Computed values

When Th diffusion along the coincidence interface of Ir(111) with N-terminated WC-type TaN(0001) (matched at 16:13 surface cells, rotated by 13.9°, TaN strained by 2.7% and 2.7%) is calculated with DFT (r2SCAN) (remark: this method missed its lab check; an idealized interface; may depend on the cell's width), the [-101] diffusion activation energy, migration plus any defect formation is 4.08 eV, the minimum activation energy over directions, referenced to bulk diffusion is 1.08 eV and the activation enthalpy of s·δ·Dgb relative to volume diffusion, lowest-energy direction is -4.68 eV.

We ran DLPNO-CCSD(T)/CBS//B3LYP-D4 plus ωB97M-V/SMD solvation on the aqueous cleavage of the Si-O bond of SiF3-OSiH3 (a cluster model of SiO2) by F⁻ (no further explicit waters, etchant at 1 mol/L, associative path) (remark: this method missed its lab check; no saddle was found, so a constrained structure stands in for it; with so few waters the separated reactants lie too high, so the etchant seems too reactive) and found that its Gibbs free energy change ΔG on going from the separated reactants to the second TS (Si–O scission) at 25 °C is 27.9 kJ mol⁻¹.